First-principles data

InGaTe2 [R3m] was studied in r²SCAN, where its calculated Kane energy of the transition across the least direct gap equals 1.98 eV.

orthorhombic RuSi2 [Cmce] was studied in r²SCAN, where its calculated band gap equals 0.8 eV.